Computed values

1. AlN: AlN with 1 C, 2 Sc and 1 H added, and 2 Al and 1 N removed, in charge state +1, structure 21eed2: PBEsol energy change from the start -0.10 eV
2. Si: silicon with 2 Sb added and 1 Si removed, in charge state +1, structure 110f7d: PBEsol energy change from the start -0.02 eV
3. GaN: GaN with 1 Mg and 1 Zn added, and 2 Ga and 1 N removed, structure d6d0a7: DFT (r2SCAN) energy change from the start -1.02 eV
4. SiC: 4H-SiC with 1 N and 1 H added, structure a8e4a3: PBEsol energy change from the start -0.63 eV
5. TiN: the TiN(001) surface with 1 Cl, 1 O and 1 H added, and 1 Ti removed, structure b90c6d: DFT (r2SCAN) energy change from the start 0.65 eV
6. BN: monolayer hexagonal BN with 1 O added, and 2 B and 1 N removed, structure 2af4b7: DFT (r2SCAN) energy change from the start -0.87 eV
7. HfO2: the (−111) surface of monoclinic HfO2 with 1 N, 1 O and 2 H added, structure ec4c46: PBEsol energy change from the start -0.10 eV
8. SiO2: α-quartz with 2 C, 1 N and 1 H added, and 2 Si removed, structure b6b00a: DFT (r2SCAN) energy change from the start -0.71 eV